First-principles data

Task: estimate the ωB97X-D3(BJ) result for gaseous ReMe4⁻ (singlet, anion of: tetramethylrhenium).
Answer: zero point energy (ZPE) 3.769 eV

Q: What does PBEsol ΔSCF on r2SCAN+rVV10 geometries give for an O atom (in a molecule with no bond to the surface; bonded to C; accepting 2 H bonds from O) of intact adsorbed acetic acid on amorphous SiO2 with 4.1 OH per nm² (coverage 0.69 per nm²) (remark: its lab check passed, but had no case like this; one small patch, and a learned potential made the glass; the surface is metastable, as it has a lower form)?
A: The O 1s XPS peak position on a binding-energy scale zeroed at the adsorbate-free surface's vacuum level and calibrated with one measured line is 538.38 eV and the XPS chemical shift of O 1s from the substrate component is 0.22 eV.

Task: estimate the r2SCAN+rVV10 result for AlN (wurtzite), Zn content 16.7% and Ti content 16.7% of cation sites ((0001) film at -1% biaxial strain, one quasi-random Al32Zn8Ti8N48 cell, single domain) (remark: this method missed its lab check).
Answer: piezoelectric strain coefficient d33,f of a clamped thin film, normal to the film plane 4.13 pm/V

Q: What does r2SCAN give for In on Hf's site next to a vacancy of O in monoclinic HfO2 in P21/c (on the O site with 3 Hf neighbours at a mean 2.08 Å, net spin 0 μB at charge +1 and 1 μB at charge 0) (remark: one charge is never the lowest (negative U); such barriers missed their lab check, and real ones can be far lower)?
A: The non-radiative electron-capture barrier by Marcus theory, starting from charge state +1 is 0.02 eV.

Q: What does scalar-relativistic PBE0 give for the isolated neutral Li–Y diatomic system (lowest electronic state found, relative to the separate atoms) (remark: not checked against measurements)?
A: The pair interaction energy at an interatomic distance of 2.4 Å is -0.207 eV.

Task: estimate the RPBE//rev-vdW-DF2 result for the dissociation of adsorbed Ru(CH3C(O)CHC(CH2)O)(acac) into Ru(acac)* and CH3C(O)CHC(CH2)O* on Ru(10-11) (acac: acetylacetonate).
Answer: intrinsic activation energy of the surface step, from the adsorbed reactant 1.07 eV

Q: What does PBEsol give for a lone Ir adatom on Ir(111) capped with one pseudomorphic Pt monolayer (remark: not checked against measurements; functionals disagree on its spin; the added element's arrangement is assumed)?
A: The surface migration energy by the hopping mechanism, easiest direction is 0.276 eV.

Q: What does r2SCAN give for Co segregated to the coincidence interface between Cu(111) and Ru(0001) (one solute atom per 0.72 nm², matched at 13:12 surface cells, rotated by 16.1°, Ru strained by -2.7% and -2.7%) (remark: not checked against measurements; an idealized interface, with no sites tried inside the Ru; the conductor would break within itself first)?
A: The free-surface segregation energy of a solute from a substitutional site in bulk Cu to the Cu fracture surface (negative if bound) is 0.01 eV.

Q: What does r2SCAN+rVV10 give for RuCp2 adsorbed on hydroxylated monoclinic ZrO2(-111), with 4.5 bridging OH per nm² (coverage 0.75 per nm², intact)?
A: The shortest bond from adsorbate H to surface Zr is 2.58 Å and the largest Ru-C bond length change, adsorbed minus free molecule is 0.019 Å.

Task: estimate the PBEsol result for GaN (wurtzite), Ca content 8.33% and Zr content 8.33% of cation sites (stress-free, one quasi-random Ga40Ca4Zr4N48 cell, single domain) (remark: the same calculation in r2SCAN+rVV10 missed its lab check).
Answer: piezoelectric charge constant d33 6.0 pm/V, piezoelectric charge constant d31 -2.7 pm/V, piezoelectric charge constant d15 -4.2 pm/V and effective piezoelectric coefficient d33,f of a clamped film along c 4.02 pm/V

Q: What does HSE06 give for the Al–Cr complex (Al_Si–Cr_i) in silicon (charge +1, spin 2, about Cs symmetry, nucleus: Si with 4 Si at 2.33 to 2.36 Å, 4.86 Å from the atom with the most spin, mean of 2 alike) (remark: the isotropic part lacks core polarization)?
A: The weakest principal silicon-29 hyperfine coupling is -4.72 MHz, the ²⁹Si principal hyperfine coupling constant (intermediate in magnitude) is -4.83 MHz and the ²⁹Si principal hyperfine coupling constant of largest magnitude is -5.69 MHz.

Task: estimate the r2SCAN+rVV10 on r2SCAN geometries result for an interstitial Bi in OSG (SiCOH) (a quarter of bridging linkages CH2) (charge 0, mean over cells' lowest sites) (remark: not checked against measurements; the glass is a bond-switching model).
Answer: E_sol vs. bulk Bi 2.07 eV and insertion energy relative to an isolated Bi atom -0.47 eV

Q: What does r2SCAN+rVV10 give for polar Pca2₁ Hf0.5Zr0.5O2 containing Sc on 6.25% of cation sites together with compensating O-site vacancies on 1.56% of O sites ((001) film at -2% biaxial strain, one quasi-random Hf15Zr15Sc2O63 cell, uniform polarization reversal with oxygen crossing the cation planes, through Pbcm) (remark: not checked against measurements)?
A: The polarisation switching barrier is 133.3 meV per formula unit, the relative energy of the reversed state (initial state = 0, dopants not redistributed) is 2.5 meV per formula unit and the switched charge density along c divided by two (P_s) is 65.9 μC cm⁻².

Task: estimate the r2SCAN+rVV10 result for polar orthorhombic HfO2 (space group Pca2_1) with 6.25% of the cations replaced by La and 6.25% by Nb (stress-free, one quasi-random Hf28La2Nb2O64 cell, single domain, axis 1 the long one and 3 along the polarization as counted from fluorite).
Answer: clamped-ion piezoelectric stress constant e33 0.63 C/m2, ionic contribution to the piezoelectric coefficient e33 -2.25 C/m2 and clamped-ion C33 441 GPa

Task: estimate the HSE06 result for a P substitutional on O in β-gallium oxide (in its lowest form at each charge) (remark: not checked against measurements).
Answer: algebraically smallest eigenvalue of P_ij, the elastic dipole tensor, in the +1 charge state with E_F at the valence-band edge (positive if the crystal expands) 7.3 eV, second-largest principal value of the elastic dipole tensor P_ij at q = +1 with the Fermi level at the valence band edge (positive sign for expansion) 21.7 eV and maximum eigenvalue of the elastic dipole tensor P_ij for q = +1 and E_F = E_VBM (positive = expansive) 22.7 eV

Q: What does transition-state theory with Eckart tunneling on ωB97M-V//ωB97X-D3(BJ) give for vapor-phase CH3OH addition to WO2Cl2 producing WO(CH3O)(OH)Cl2 (remark: not checked against measurements; may be far slower at low pressure)?
A: The base-10 logarithm of the high-pressure-limit probability of reaction per collision at 100 °C is -10.1, the base-10 logarithm of the high-pressure-limit probability of reaction per collision at 200 °C is -9.2, the base-10 logarithm of the high-pressure-limit probability of reaction per collision at 300 °C is -8.6 and the base-10 logarithm of the high-pressure-limit probability of reaction per collision at 400 °C is -8.1.